Formula, Symmetry, Case, Functional, Result
HfTi2S6, "P-31m, #162", "(0001) biaxial strain, ε = -1.5%", PET-MAD-S 1.6+D3(BJ) (machine-learned potential), lowest optical phonon frequency at Γ (imaginary shown as negative) 79.65 cm-1
Rh3Ir, Pm-3m, -, HISS, lowest optical phonon frequency at Γ (imaginary shown as negative) 169.9 cm-1
EuAg2Zn2, "I4/mmm, #139", lattice fixed to that of CaAg2Zn2, SevenNet-l3i5 (machine-learned potential), lowest optical phonon frequency at Γ (imaginary shown as negative) 72.53 cm-1
SOF2, Pca21, -, PET-OMAD-S+D3(BJ) (machine-learned potential), lowest optical phonon frequency at Γ (imaginary shown as negative) 25.30 cm-1
Pt5Tl, "Cmmm, #65", -, HSE06 hybrid DFT, lowest optical phonon frequency at Γ (imaginary shown as negative) 66.51 cm-1
Rh4Ni, I4/m, at 5 GPa, HSE03, lowest optical phonon frequency at Γ (imaginary shown as negative) 149.7 cm-1
NaK3TiS4, "P-43m, #215", -, DFT (PBEsol), "lowest optical phonon frequency at Γ (imaginary shown as negative) -72.55 cm-1; orientationally averaged electronic relative permittivity εr,∞ 2.659; isotropically averaged refractive index n(λ → ∞) 1.631; optical birefringence (extraordinary minus ordinary) 0.000"
Ti3HfZn4, P4/mmm, -, MACE-MPA-0 (machine-learned potential), lowest optical phonon frequency at Γ (imaginary shown as negative) 78.99 cm-1
Zr6Ga2FeN3, "C2/m, #12", -, MACE-MPA-0 (machine-learned potential), lowest optical phonon frequency at Γ (imaginary shown as negative) 34.95 cm-1
SiGe5, "Imm2, #44", -, r2SCAN meta-GGA, lowest optical phonon frequency at Γ (imaginary shown as negative) 86.09 cm-1
ordered CuGaSe1.5Te0.5, "C2, #5", under +1.2% shear between [100] and [010], HSE06 hybrid DFT, lowest optical phonon frequency at Γ (imaginary shown as negative) 61.77 cm-1
RhCuAl, "P-3m1, #164", -, SevenNet-0 (machine-learned potential), lowest optical phonon frequency at Γ (imaginary shown as negative) 92.51 cm-1